Calculated properties

formula & system & method & remark & isotropic component of the aluminum-27 hyperfine interaction [MHz] & axial part b of the aluminum-27 hyperfine interaction (A∥ = A_iso + 2b) [MHz] \\
\hline
2H-aluminum nitride & Ge_Al–Nᵢ complex, charge +1, spin 1/2, about Cs symmetry, nucleus: Al with 4 N at 1.84 to 1.88 Å, 2.54 Å from the atom with the most spin, mean of 2 alike & DD-PBE0 on HSE06 geometries & the isotropic part lacks core polarization & 56.0 & 8.45 \\